DFT results

PET-OMat-S (machine-learned potential) run on Ga6Al2In4As3Sb9 (Cm, #8) finished: E_form = -0.16 eV atom⁻¹
r2SCAN+rVV10 run on Ga4Al3BN4As4 (P3m1, #156) (remark: doubtful: it includes the strain energy of another functional's geometry) finished: E_form = -0.34 eV atom⁻¹
rev-vdW-DF2 run on CrSiTe3 (R-3), sheet, 1 layer finished: E_form = -0.05 eV atom⁻¹
PBE+D3 run on InAlS3 (R3c) (remark: doubtful: it includes the strain energy of another functional's geometry) finished: E_form = -0.94 eV atom⁻¹
GGA-PBEsol run on HfNb2CN2 (P-3m1, #164) finished: E_form = -1.29 eV atom⁻¹
GGA-PBE run on ordered Ga0.2Al0.8As0.8P0.2 (I-4, #82) (remark: doubtful: it includes the strain energy of another functional's geometry) finished: E_form = -0.48 eV atom⁻¹
GGA-PBE run on GaAlNP (P3m1, #156) finished: E_form = -0.38 eV atom⁻¹
GGA-PBE run on PbTa2SiC2Ge2 (P2) finished: E_form = 0.43 eV atom⁻¹
PET-OMat-S (machine-learned potential) run on MoCoNiCu (I-4m2, #119) finished: E_form = 0.12 eV atom⁻¹
PBEsol+D3 run on BiSbSeTe2 (R3m), sheet, 1 layer finished: E_form = -0.11 eV atom⁻¹
r²SCAN run on Li4TaBiNb2O12 (R3) (remark: doubtful: it includes the strain energy of another functional's geometry) finished: E_form = -2.43 eV atom⁻¹
GGA-PBEsol run on HgZn4Se3Te2 (R3m) finished: E_form = -0.45 eV atom⁻¹
GGA-PBE run on YGaAl2O6 (R3, #146) finished: E_form = -2.77 eV atom⁻¹
GGA-PBE run on CdHg2S3 (Cmc21, #36) finished: E_form = -0.32 eV atom⁻¹
GGA-PBE run on MoSiC2 (P3m1, #156) finished: E_form = 0.18 eV atom⁻¹
RPBE run on TaVN2 (P-6, #174) finished: E_form = -0.94 eV atom⁻¹